When AlH(acac) adsorbed on Al/Cu-terminated η2-CuAl(001) (axes b < c < a) (acac: acetylacetonate) is calculated with RPBE//rev-vdW-DF2 (remark: the same calculation in rev-vdW-DF2 missed its lab check), the ΔE_form (ref. Al(s), CH₄(g), H₂O(g), H₂(g)) is 4.21 eV. When gaseous Nb(SiClF2)(CH3)3Cl is calculated with ωB97X-D3(BJ), the net dipole moment is 3.75 D. We ran HSE06-D3//r2SCAN+rVV10 on MeOH adsorbed on GaAs(110), with one OH on each top Ga and one H on each top As (molecular adsorption, coverage 0.74 nm⁻²) (remark: not checked against measurements; the surface is metastable, as it has a lower form) and found that its binding energy to the surface (negative if bound) is -0.76 eV. We ran r2SCAN with half a core hole on an O atom (neighbours In at 2.02 Å (which has 6 O), In at 2.07 Å (5 O), In at 2.14 Å (6 O)) in non-crystalline In-Ga oxide of metal composition In:Ga = 2:1 (no defects, quench #2, broadening = 1 eV, energy calibrated to expt. ZnO peak) (remark: not checked against measurements; a learned potential made the glass) and found that its X-ray absorption cross-section σ at O K-edge peak 1 of 3 is 1.33 Mb, its O K-edge XAS intensity at the top of peak 2 of 3 (as a cross section) is 0.79 Mb and its O K-edge absorption cross section at the 3rd of 3 peaks is 0.77 Mb. We ran r2SCAN+rVV10 on the ligand transfer F* + AlCl(CH3)2 → CH3* + AlFCl(CH3), which hands CH3 to a top Al atom (originally bonded to 3 O and 3 F; already with 1 CH3 in place of as many F) on α-Al₂O₃(0001) slab with a fluorinated surface holding 15.3 F per nm² (1.37 nm² supercell) (remark: not checked against measurements; a surface atom is also pulled from its site; other bonds change too; the product has a lower form) and found that its reaction energy at infinite separation of both reactants and products is 1.90 eV and its E_des of the gaseous product is 1.44 eV. When a bilayer of H-WSeTe (Se-W-Te from the bottom) midway between AbA BcB and AbA CaC stacking (bottom-up stacking notation, uppercase anions) is calculated with DFT (LDA) (remark: not checked against measurements), the energy relative to AbA BcB stacking is 26.42 meV per unit cell, the distance from the top atomic plane of the lower layer to the bottom atomic plane of the upper layer is 3.360 Å and the electrostatic potential step Δφ across the slab (vacuum above minus below) is 1230.6 mV. When an extra C atom in amorphous Ti35Al15N50 (in one cell, at the most stable site, with nearby atoms Ti 2.04, Al 2.07, Ti 2.13, Ti 2.14, Ti 2.24, Ti 2.25 Å away, without zero-point energy) is calculated with RPBE on rescaled r2SCAN geometries (remark: not checked against measurements; a most stable site has a host atom moved to another place, and a lower one may have been missed; a learned potential made the glass), the dissolution energy at the most stable site, per atom, with diamond as reference is -0.41 eV. When the electron-induced cleavage of a free Co(CF₃)(CO)₃ molecule into neutral Co(CF₃)(CO)₂, the CO⁺ fragment ion and 2 outgoing electrons is calculated with ωB97M-V//ωB97X-D3(BJ) (remark: not checked against measurements; a ground state's spin is unsure), the thermochemical threshold at 0 K is 15.03 eV.